{"formula": "Bi₄SSe", "sg": "P-3m1", "xc": "PBE+D3(BJ)", "volume [Å³/atom]": 29}
{"formula": "MoS₃TeW", "sg": "P3m1", "case": "(0001) in-plane biaxial strain of +1.5%", "xc": "PBE+D3(BJ)", "lattice constant a [Å]": 3.283, "lattice constant c [Å]": 12.38, "density [g/cm³]": 7.235, "mean distance to the nearest neighbour [Å]": 2.473, "shortest distance from S to its first shell of neighbours [Å]": 2.415, "longest distance from S to its first shell of neighbours [Å]": 2.432}
{"formula": "MgZnO2", "sg": "P-6m2", "xc": "DFT-PBEsol", "lattice constant a [Å]": 3.476, "lattice constant c [Å]": 4.277, "density [g/cm³]": 4.514, "mean distance to the nearest neighbour [Å]": 2.007, "shortest distance from O to its first shell of neighbours [Å]": 2.007, "longest distance from O to its first shell of neighbours [Å]": 2.138}
{"formula": "PbV2F8", "sg": "I4/mmm", "xc": "PBE+U", "volume [Å³/atom]": 14}